## rock-salt magnesium monoxide, B(Mg)–Li(Mg) pair, q = 0, point group Cs
r2SCAN results
mean distance from B to 3 O neighbours (for the defect's B): 1.408 Å
mean distance from Li to 2 O neighbours (for the defect's Li): 1.997 Å
net spin moment: 0 μB